Calculated properties

C2 Cd1 Mg1 N4 (space group R-3m, #166), m/n superlattice, m = 1, n = 1
functional: PET-OMat-S (machine-learned potential)
formation energy: -0.34 eV/atom